Computed values

r2SCAN on r2SCAN+rVV10 geometries predicts that a free-standing (010) slab of monoclinic (P21/c) Hf0.5Zr0.5O2 with 6 cation layers (alternating Hf and Zr planes, 2 NH3 adsorbed per 27 Å² cell on each surface) (remark: not checked against measurements) has a γ_surf (mean of both faces, relative to the crystal and free NH3 at 0 K) of 0.70 J/m², a formation energy relative to monoclinic P21/c bulk and gas-phase NH3 at 0 K of 193.2 meV per cation and an adsorption energy per NH3 relative to the bare film (negative if favorable) of -0.635 eV.

transition-state theory on rev-vdW-DF2//r2SCAN+rVV10 predicts that the etch step (*CH2)2(*O)SiF + H(g) → (*CH2)(*O)SiF• + *CH3 (H• breaking the Si-C back bond, from the C side; CH2 in place of two of the site's O neighbours) on α-cristobalite SiO2(101) with a single-silanol density of 4.9 × 10^14 cm⁻² (periodic surface cell, 1.63 nm² in area) (remark: r2SCAN+rVV10 missed its lab check on barriers; semilocal DFT tends to lower or remove radicals' barriers) has a log10(rate/s⁻¹) per free site, from the gas at 1 Torr and 25 °C of -12.2, a log10(rate/s⁻¹) per free site, from the gas at 1 Torr and 250 °C of -4.8 and a log10(rate/s⁻¹) per free site, from the gas at 1 Torr and 600 °C of -0.8.

HSE06 on r2SCAN+rVV10 geometries predicts that Pca2₁ HfO2 with 6.25% Si on the cation sites ((111) film, εxx = εyy = +1%, single SQS cell (Hf30Si2O64), lowest unconstrained switching pathway found, 32 f.u. switched) (remark: the saddle is unconfirmed) has a calculated band gap (at the transition state) of 6.19 eV.

HSE06 on r2SCAN geometries gives an O atom (neighbours In at 2.04 Å (which has 5 O), In at 2.11 Å (5 O), In at 2.15 Å (6 O); 2.53 Å from the defect) at an O vacancy holding two H (charge 0; as two H on metals; the missing O was bonded to 3 In and 1 Ga; nearest metals Ga at 1.8 Å, In at 2.3 Å, In at 2.7 Å, In at 2.7 Å and In at 3.4 Å) in In-Ga-Zn oxide (amorphous, 3:1:1 metal atomic ratio) (remark: such values missed their lab check; a learned potential made the glass) a ¹⁷O C_Q of 5.98 MHz and a ηQ of 0.35.

HSE06 hybrid DFT gives interstitial H in amorphous InGaZnO4 (mean over 6 sites with 1 In + 1 Ga around the site) (remark: a learned potential made the glass; not checked against measurements; in r2SCAN it would probably ionise first at some sites) an Ea,min of a single metal-to-metal H hop, q = -1 of 0.90 eV.

ωB97M-V//ωB97X-D3(BJ) predicts that gaseous Ir(SiH3)⁺ (rearranged, cation of: (silyl)iridium) has a 2S+1 (ground state) of 2.

r2SCAN meta-GGA gives a Ga dangling bond (backed by three As) with added H near the interface of Al2O3 on In0.5Ga0.5As(110) (0.8 Å into the In0.5Ga0.5As from interface 2, lower (110) face of In0.5Ga0.5As against Al2O3) (remark: one site in one model; a lower structure may be missing; not checked against measurements) a binding energy (positive if bound) relative to interstitial H 8.0 Å into the In0.5Ga0.5As (Fermi level at the VBM of In0.5Ga0.5As) of 0.69 eV, a binding energy (positive if bound) relative to interstitial H 8.0 Å into the In0.5Ga0.5As (Fermi level at mid-gap of In0.5Ga0.5As) of 0.88 eV and a binding energy (positive if bound) relative to interstitial H 8.0 Å into the In0.5Ga0.5As (Fermi level at the CBM of In0.5Ga0.5As) of 1.07 eV.

LAK on r2SCAN geometries gives an O atom (bonded to 1 Ga and 2 Zn; 3.83 Å from the defect) at an O vacancy (charge +2; the missing O was bonded to 1 In, 1 Ga and 2 Zn; nearest metals Zn at 2.4 Å, Zn at 2.4 Å, Ga at 2.6 Å, Zn at 3.3 Å and Ga at 3.4 Å) in In-Ga-Zn oxide (amorphous, 1:1:2 metal atomic ratio) (remark: such values missed their lab check; a learned potential made the glass; includes a lasting rearrangement of the glass) a ¹⁷O C_Q of 4.56 MHz.

RPBE + defect scattering theory gives an Al vacancy defect (v_Al) in LaAl2 (Fd-3m, No. 227) (remark: not checked against measurements) a residual resistivity per atomic percent in the dilute limit of 25.6 μΩ cm per at.%.

ωB97X-D3(BJ) gives the reactant complex of the gas-phase reaction Hf(CH3O)(MeCp)2(CH3) + HOSiH2OSiH2OH → Hf(OSiH2OSiH2OH)(CH3O)(MeCp)2 + CH4 (singlet; second reactant: a molecular model of a pair of neighbouring silanols; surface modeled: silica) a H-C internuclear distance for the bond formed in going from reactants to products of 2.99 angstrom and a Mayer bond order of the new H–C bond made by the reaction of 0.00.

r2SCAN+rVV10 on rescaled rev-vdW-DF2 geometries gives one Rh atom filling a single Ni vacancy 3.8 Å beneath the Si-terminated (111) facet of NiSi2 (remark: the same calculation in rev-vdW-DF2 missed its lab check on pure metals) a Rh_Ni defect formation energy (μ_Rh from solid Rh, μ_Ni from ferromagnetic bulk Ni) of -0.62 eV.

ωB97M-V//ωB97X-D3(BJ) gives the gas-phase dissociative ionization e⁻ + AlH3(thf) → AlH2(thf)⁺ + H + 2 e⁻ (thf: tetrahydrofuran) (remark: not checked against measurements) a thermochemical onset at 0 K of 8.66 eV.